First-principles data

| Formula | Symmetry | Case | Method | Remark | Result |
|---|---|---|---|---|---|
| AlTi2 | I4/mmm, #139 | Cd incorporated on the Al sublattice (Cd_Al), 1 in 9 | HSE06 hybrid DFT | - | D(E) averaged from about 0.4 eV below to about 0.4 eV above E_F 0.469 states/eV per atom |
| MgRhCuSn | F-43m | - | rev-vdW-DF2 | - | D(E) averaged from about 0.4 eV below to about 0.4 eV above E_F 0.478 states/eV per atom |
| NiSi2 | I4/mmm | Au substituting for Ni, under -0.75% of biaxial strain in the (001) plane, 12.5% Au | rev-vdW-DF2 | - | D(E) averaged from about 0.4 eV below to about 0.4 eV above E_F 0.309 states/eV per atom |
| BiPd9Fe2 | P4/mmm, #123 | Pt incorporated on the Pd sublattice (Pt_Pd) (site 2 of 4), 1 in 18 | DFT (PBEsol) | - | D(E) averaged from about 0.4 eV below to about 0.4 eV above E_F 0.901 states/eV per atom; spin polarization ratio near the Fermi energy -39.88 %; net spin magnetisation per cell 18.08 μB; largest atomic spin magnetic moment 3.380 μB |
| WTi3O8 | Pmm2 | neutral O vacancy (site 1 of 6), 24-atom cell | r²SCAN+rVV10 | - | D(E) averaged from about 0.4 eV below to about 0.4 eV above E_F 0.030 states/eV per atom; net spin magnetisation per cell 0.000 μB; largest atomic spin magnetic moment 0.000 μB |
| MoZr2HfC4 | P-1, #2 | Ge incorporated on the C sublattice (Ge_C) (next to 2 Hf, 1 Mo and 3 Zr), 1 in 16 | r²SCAN+SOC | - | D(E) averaged from about 0.4 eV below to about 0.4 eV above E_F 0.328 states/eV per atom |
| Ga5CuO8 | F-43m, #216 | N incorporated on the O sublattice (N_O) (next to 4 Ga), 1 in 16 | HSE06 hybrid DFT | - | D(E) averaged from about 0.4 eV below to about 0.4 eV above E_F 0.067 states/eV per atom; spin polarization ratio near the Fermi energy -31.10 %; net spin magnetisation per cell 1 μB; largest atomic spin magnetic moment 0.772 μB |
| V3KSb5 | P6/mmm, #191 | Bi incorporated on the Sb sublattice (Bi_Sb) (6-fold site), 1 in 15 | DFT (PBEsol) | - | D(E) averaged from about 0.4 eV below to about 0.4 eV above E_F 0.612 states/eV per atom |
| Mo2NbTaP4 | P3m1, #156 | Cl incorporated on the P sublattice (Cl_P) (site 3 of 8), 12.5% Cl | r2SCAN meta-GGA | - | D(E) averaged from about 0.4 eV below to about 0.4 eV above E_F 0.439 states/eV per atom |
| TiZr2HfN4 | P-6m2, #187 | - | HSE06 hybrid DFT | - | D(E) averaged from about 0.4 eV below to about 0.4 eV above E_F 0.219 states/eV per atom |
| SnNi8Sc3 | Cm, #8 | neutral Sc antisite on the Ni site (Sc_Ni) (site 2 of 4), 36-atom cell | SCAN+rVV10 | - | D(E) averaged from about 0.4 eV below to about 0.4 eV above E_F 0.768 states/eV per atom |
| Hf2TiSe3Te3 | P3m1 | - | DFT-LDA | doubtful | D(E) averaged from about 0.4 eV below to about 0.4 eV above E_F 0.307 states/eV per atom |